DFT results

formula & space group & case & method & remark & defect formation enthalpy ΔH$_{f}$ [eV] \\
\hline
La8Bi3Te4Se & R-3m & neutral Se-on-Te antisite (site 1 of 2), 32-atom cell, from the pure elements & OFR2 & doubtful: it includes the strain energy of another functional's geometry & -0.2 \\
AlMo$_{4}$Nb$_{5}$ & P4/mmm, no. 123 & neutral C at an interstitial site, 40-atom cell, chemical potentials of the pure elements & SevenNet-l3i5 (machine-learned potential) & - & -0.4 \\
NbTi$_{2}$CrN$_{4}$ & R3m, no. 160 & neutral N self-interstitial, 32-atom cell, chemical potentials of the pure elements & DFT (r2SCAN) & - & 5.1 \\
Ag$_{2}$Ni$_{7}$ & P$\bar{3}$1m, no. 162 & neutral Ni on the Ag site, in the nickel-rich limit, using a cell of 27 atoms & DFT (r2SCAN) & doubtful: it includes the strain energy of another functional's geometry & 0.2 \\
AlCr & Fd$\bar{3}$m, no. 227 & neutral Cr on the Al site, in the chromium-rich limit, using a cell of 32 atoms & DFT (r2SCAN) & doubtful & -0.1 \\
BiSc$_{4}$Se$_{3}$ & Pmmm, no. 47 & neutral Sc on the Bi site, 32-atom cell, chemical potentials of the pure elements & DFT (PBEsol) & - & 2.8 \\
SnSi$_{3}$C$_{2}$Ge$_{2}$ & Fmm2, no. 42 & neutral Li at an interstitial site, 32-atom cell, chemical potentials of the pure elements & DFT (r2SCAN) & doubtful: the cells may differ in a second way, such as a distortion that only some of them made, so their differences needn't come from the stated change & -0.4 \\
AlGa$_{2}$InP$_{4}$ & Amm2, no. 38 & neutral Al on the In site (site 1 of 2), 32-atom cell, chemical potentials of the pure elements & MACE-MPA-0 (machine-learned potential) & - & -0.9 \\
Na$_{3}$Ba$_{3}$PBi$_{2}$ & P31m, no. 157 & neutral P self-interstitial, 27-atom cell, chemical potentials of the pure elements & PET-OMat-S (machine-learned potential) & - & 0.0 \\
Al6As5Sb & Pmm2 & neutral Sb interstitial, 48-atom cell, from the pure elements & hybrid DFT (HSE06) & doubtful: it includes the strain energy of another functional's geometry & 4.3 \\
Zn$_{3}$Be$_{2}$S$_{3}$Se$_{2}$ & R3m, no. 160 & neutral S vacancy (next to 3 Be and 1 Zn), 40-atom cell, chemical potentials of the pure elements & DFT (r2SCAN) & - & 4.7 \\
ZrAsS & C2/m, no. 12 & neutral S vacancy, 30-atom cell, chemical potentials of the pure elements & r²SCAN+SOC & doubtful: it includes the strain energy of another functional's geometry & 3.2 \\
ordered PbS$_{0.75}$Se$_{0.25}$ & P2/m, no. 10 & neutral S vacancy (site 1 of 3), 32-atom cell, chemical potentials of the pure elements & DFT (LDA) & doubtful: it includes the strain energy of another functional's geometry & 2.5 \\
Nb$_{3}$ScBa$_{4}$O$_{12}$ & Im$\bar{3}$m, no. 229 & neutral B at an interstitial site, 40-atom cell, chemical potentials of the pure elements & SCAN+rVV10 & doubtful: it includes the strain energy of another functional's geometry & 4.2 \\
In$_{7}$Ag$_{4}$Au & Amm2, no. 38 & neutral Ag vacancy, 24-atom cell, chemical potentials of the pure elements & r²SCAN+rVV10 & doubtful: it includes the strain energy of another functional's geometry & 0.5 \\
Ni$_{2}$PdIrSi$_{2}$ & P4mm, no. 99 & neutral Ni on the Pd site, 24-atom cell, chemical potentials of the pure elements & hybrid DFT (HSE06) & doubtful: it includes the strain energy of another functional's geometry & 0.7 \\
Zn$_{5}$MgO$_{6}$ & P$\bar{4}$m2, no. 115 & neutral H at an interstitial site, 48-atom cell, chemical potentials of the pure elements & DFT (PBEsol) & - & 1.0 \\
Mg2Pt5Au & Pbam & neutral Au-on-Pt antisite (site 2 of 3), 32-atom cell, from the pure elements & hybrid DFT (HSE06) & doubtful: it includes the strain energy of another functional's geometry & 0.2 \\
MoPt2Si3 & Pmc21 & neutral Mo interstitial, 24-atom cell, from the pure elements & DFT (PBEsol) & - & 4.3 \\
AgPt$_{4}$ & R$\bar{3}$m, no. 166 & neutral Pt vacancy (next to 3 Ag and 9 Pt), in the silver-rich limit, using a cell of 35 atoms & DFT (r2SCAN) & - & 1.1 \\
Mg3Cd3S4Te2 & Cm & neutral S vacancy (site 3 of 4), 36-atom cell, from the pure elements & hybrid DFT (HSE06) & doubtful: it includes the strain energy of another functional's geometry & 3.0 \\
BiSn$_{2}$In$_{9}$ & P4/mmm, no. 123 & neutral Sn on the In site (site 1 of 4), 24-atom cell, chemical potentials of the pure elements & DFT (LDA) & doubtful: it includes the strain energy of another functional's geometry & 0.1 \\
TlNaO$_{2}$ & P6$_{3}$/mmc, no. 194 & neutral O vacancy, 32-atom cell, chemical potentials of the pure elements & SevenNet-0 (machine-learned potential) & doubtful & 2.2 \\
Pd$_{3}$Pt$_{2}$Ba$_{8}$ & C2/m, no. 12 & neutral Pd vacancy (site 1 of 2), 26-atom cell, chemical potentials of the pure elements & hybrid DFT (HSE06) & doubtful: it includes the strain energy of another functional's geometry & 0.8 \\